DFT results

compound, symmetry, case, theory, result
Co2ZrAl, Fm-3m, "double counting: fixed, bands: pbesol, kelvin: 600", PBEsol+DMFT at 600 K with a fixed double counting, share of the density of states projected onto magnetic ions at the poorer gap edge in dynamical mean-field theory (0 if there is no gap or a wide band sets it) 0.00 %
ordered Ba0.25Sr0.25Ca0.5ReO3, #105, -, hybrid DFT (HSE06), E_form -2.13 eV/atom